formula, space group, functional, remark, V/N [A^3/atom]
Y2Pt6Al, C2/m, PET-MAD-S 1.6 (machine-learned potential), -, 18
PuRuB4, "Cmmm, #65", DFT (PBEsol), not the ground state, 10
B5P2AsSb2, "P1, #1", DFT (PBEsol), -, 14
Zn2SnS4, "P-42m, #111", PET-MAD-S 1.6 (machine-learned potential), -, 22
chalcopyrite LiGaTe2, -, PET-MAD-S 1.6 (machine-learned potential), -, 30
Cu2Pd3O8, "Imm2, #44", DFT (PBEsol), -, 11
ZnAl5, "P2/m, #10", DFT (PBEsol), -, 16
Hf2Ge, "I4/mcm, #140", r2SCAN meta-GGA, -, 19
PtIn, Pm-3m, HSE06 hybrid DFT, -, 18
NbMoW12Al2, "C2/m, #12", HISS, -, 16
Cs4KCuO2Te, P4/mmm, MACE-MPA-0+D3(BJ) (machine-learned potential), -, 35
Zr6MnSnPb, "P-6, #174", optPBE-vdW, -, 22
CaInF6, "Fm-3m, #225", DFT (PBEsol), -, 20
TiNi5, "Cmmm, #65", DFT (PBEsol), -, 11
FeCd6, Cmcm, DFT (PBEsol), -, 20
ZnCdSb2Te4Cl2, "C2/m, #12", PET-MAD-S 1.6 (machine-learned potential), -, 31